Computed values

At the r²SCAN+rVV10 level, Pr-doped m-HfO2 (P21/c), 18.8 cat% Pr, with 4.69% compensating O vacancies (σ = 0, single SQS configuration, Hf26Pr6O61) shows an angle between the a and c axes of the monoclinic cell (β) of 97.4 deg and a cell volume normalized per cation site of 35.97 Å³.

At the r²SCAN+rVV10 level, monoclinic (P21/c) Hf0.5Zr0.5O2 with Ba on 6.25% of the cation sites and compensating vacancies on 3.12% of the O sites (clamped to the polar phase's (001) plane at 0% biaxial strain, in its own lowest orientation, one quasi-random Hf15Zr15Ba2O62 cell) shows an angle between the a and c axes of the monoclinic cell (β) of 98.0 deg, a cell volume normalized per cation site of 34.87 Å³ and a σin-plane, mean (+ tensile, − compressive) of -0.6 GPa.

At the r²SCAN+rVV10 level, monoclinic (P21/c) HfO2 with Tm on 6.25% of the cation sites and compensating vacancies on 1.56% of the O sites (stress-free, one quasi-random Hf30Tm2O63 cell) shows an angle between the a and c axes of the monoclinic cell (β) of 99.2 deg and a cell volume normalized per cation site of 34.55 Å³.

According to r²SCAN+rVV10, calcium and tantalum co-doped HfO2, monoclinic P21/c polymorph, 6.25% and 12.5% of cation sites respectively (σ = 0, single SQS configuration, Hf26Ta4Ca2O64) has an angle between the a and c axes of the monoclinic cell (β) of 99.2 deg and a cell volume normalized per cation site of 34.22 Å³.

At the r²SCAN+rVV10 level, P21/c HfO2 co-doped with 6.25% Al on the cation sublattice and 3.12% H on the anion sublattice (σ = 0, single SQS configuration, Hf30Al2O62H2) shows an angle between the a and c axes of the monoclinic cell (β) of 99.6 deg and a cell volume normalized per cation site of 33.93 Å³.